Computed values

Calculations on W on Zn's site in ZnInGaO4 in R3m (ordered model, charge +4) with HSE06 (remark: its small supercell probably lowers the symmetry) yield a nearest-neighbor W–O distance (3 O atoms) of 1.79 Å, a longitudinal force constant Φ_L(W–O) for the 3 O atoms nearest to W of 33.4 eV/Å², a W–O distance (4th nearest O atom) of 1.81 Å, a W–O stretching force constant for the 4th nearest O atom of 27.9 eV/Å², a W–O distance (5th nearest O atom) of 2.30 Å and a W–O stretching force constant for the 5th nearest O atom of -1.2 eV/Å².